Calculated properties

Calculations on Pd3AuSn2 (P-3m1) with LAK yield a density of states N(E) averaged over approximately EF ± 0.2 eV of 0.333 states/eV per atom.